Calculations on CaGa2As2 (space group P2/m, #10) with DFT (r2SCAN) yield a volume of 22.8 Å³ per atom.
Calculations on K2TlLaO4 (space group P2/m, #10) with DFT (r2SCAN) yield an electron density of states mass of 0.38 m_e, an effective density of conduction states at 300 K of 5.9e+18 per cm³, a distance to the next conduction band of 3.29 eV, a hole mass of 3.7 m_e, a hole density of states mass of 4.6 m_e and an effective density of valence states at 300 K of 2.5e+20 per cm³.